Computed values

ZrSSe, 2D sheet, -1.6% in-plane biaxial strain; GFN1-xTB (tight binding); hole mass (harmonic mean over directions) 0.444 m_e; energy relative to the unstrained cell 4.507 meV/atom; mean in-plane stress, positive in tension -1.097 N/m
ordered PbS0.25Se0.25Te0.5 (Pmm2), biaxially strained by -0.8% in the (001) plane; PBEsol (remark: doubtful: the gap is so narrow that the bands may be inverted); hole mass (harmonic mean over directions) 0.092 m_e
ordered Mg0.25Hg0.75S (Pm); LAK; hole mass (harmonic mean over directions) 0.288 m_e
ordered Mg0.5Zn0.5Cl2 (C2/m), biaxially strained by +2.4% in the (100) plane; PBE+D3(BJ) (remark: doubtful); hole mass (harmonic mean over directions) 1.201 m_e
Si3CO8 (C2), biaxially strained by +1.5% in the (001) plane; PBE+D3; hole mass (harmonic mean over directions) 2.163 m_e
Ba2SrHf3O9 (P4/mmm); PBE (remark: doubtful); hole mass (harmonic mean over directions) 1.257 m_e
CaMgCl4 (P4/mmm); PBE (remark: doubtful); hole mass (harmonic mean over directions) 0.943 m_e
Ba2HfPbO6 (P4/mmm), +2.4% uniaxial deformation along [001]; r2SCAN+SOC (remark: doubtful); hole mass (harmonic mean over directions) 0.554 m_e
AlBN2 (P-4m2); PBEsol (remark: doubtful); hole mass (harmonic mean over directions) 0.711 m_e
ordered Hf0.75Zr0.25S2 (C2/m), +2% uniaxial deformation along [001]; PBE+D3(BJ); hole mass (harmonic mean over directions) 0.658 m_e; energy relative to the unstrained cell 3.485 meV/atom; uniaxial stress, positive in tension 2.650 GPa
K2TaSbO6 (P4/mmm); PBEsol (remark: doubtful); hole mass (harmonic mean over directions) 1.208 m_e
ordered In0.5Al0.5Sb (Cm), biaxially strained by -1.5% in the (010) plane; PBEsol; hole mass (harmonic mean over directions) 0.138 m_e; energy relative to the unstrained cell 4.199 meV/atom; mean in-plane stress, positive in tension -1.407 GPa
Ba2AlTaO6 (Fm-3m); WC (remark: doubtful); hole mass (harmonic mean over directions) 1.213 m_e
ordered Ge0.5Si0.5O2 (C2), at 4 gigapascals; optB88-vdW (remark: doubtful); hole mass (harmonic mean over directions) 2.803 m_e
Li4OS (P-43m); PBEsol; hole mass (harmonic mean over directions) 1.648 m_e
CdSnO3 (R3c); PBEsol; hole mass (harmonic mean over directions) 2.089 m_e; shear modulus (Hill average) 71.72 GPa; Young's modulus (Hill average) 187.6 GPa; energy relative to the R-3 structure 21.30 meV/atom; Poisson's ratio (Hill average) 0.308